Computed values

Ca1 Pb2 S4 Sn1 in #10 was studied in DFT-r2SCAN, where its mean interatomic distance between sulfur and its 6 nearest neighbouring atoms equals 2.940 angstrom. Within optB86b-vdW, Hf10 Sb4 Sn1 V1 in #5 is found to have an electronic DOS in a window of about ±0.4 eV centered on the Fermi energy of 0.818 states/eV per atom. Within DFT-HSE06, the Cd1 Hg1 Mg2 Se4(11-20) surface in #156 (8.6 Å film) is found to have an ionization potential (IP) of 6.34 eV. Within PET-OMat-S (machine-learned potential), the Ni1 Te1(1 0 0) surface in #87 (9.0 Å film) is found to have a surface formation energy of 0.58 J/m^2. the F1 P1 Ru1 Sr1(1 0 1) surface in #129 (14.5 Å film) was studied in DFT-PBEsol, where its electronic DOS in a window of about ±0.2 eV centered on the Fermi energy equals 0.283 states/eV per atom. the As1 Sc3 Te1(0 1 0) surface in #11 (3.9 Å film) was studied in DFT-r2SCAN, where its mean nearest-neighbor separation equals 2.759 angstrom, its film thickness t from the outermost nuclear positions equals 3.331 angstrom and its closest atom–atom distance equals 2.614 angstrom. Ti4VBi2 in I4/mcm was studied in DFT-PBEsol (remark: without LO-TO splitting), where its ω$_{max}$(Γ) equals 374 cm-1. Within DFT-r2SCAN, $\mathrm{Ta_{Zr}}^{0}$ (site 1 of 2) in a sheet of Se8 Sn1 Ta1 Zr2 (36-atom cell) is found to have an electronic DOS in a window of about ±0.4 eV centered on the Fermi energy of 0.209 states/eV per atom. Ge2 Hf1 Ni3 in #194 was studied in BEEF-vdW, where its electronic DOS in a window of about ±0.4 eV centered on the Fermi energy equals 0.573 states/eV per atom. Within revTPSS, Ca1 I6 Sr2 in #12 is found to have a hole eff. mass (directional harmonic avg.) of 0.961 mₑ. Within DFT-r2SCAN, Se substituting for S (site 3 of 7) in TaW3S7Te in P3m1 (1 in 28) is found to have an electronic DOS in a window of about ±0.4 eV centered on the Fermi energy of 0.204 states/eV per atom. Within rev-vdW-DF2, $\mathrm{Se_{Co}}^{0}$ in a sheet of Co1 Pt1 Se4 (36-atom cell, from the pure elements) (remark: doubtful: it includes the strain energy of another functional's geometry) is found to have an E$_{f}$ of 1.28 eV. Al1 Au10 Ca2 Ga1 in #115 was studied in DFT-HSE06 (remark: doubtful: it includes the strain energy of another functional's geometry), where its ΔH$_{mix}$ relative to CaAu$_{5}$Ga (I-4m2) and CaAu$_{5}$Al (I-4m2) equals -0.983 meV per atom. $\mathrm{F_{O}}$ (6-fold site) in Ca1 Cd2 Cs2 O4 in #12 (1 in 12) was studied in SevenNet-0 (machine-learned potential), where its substitutional energy equals -1.92 eV. Within DFT-HSE06, $\mathrm{V_{Te}}^{0}$ (next to 3 Zn) in a sheet of Sn1 Te2 Zn1 (36-atom cell, from the pure elements) (remark: doubtful: it includes the strain energy of another functional's geometry) is found to have an E$_{f}$ of 2.61 eV. $\mathrm{Mg_{Al}}$ in B2 RuAl in #221 (1 in 16) was studied in PBEsol+DMFT, where its maximum PM-phase persistent d-shell moment equals 0.150 μ_B and its largest instantaneous d-electron local moment equals 1.419 μ_B.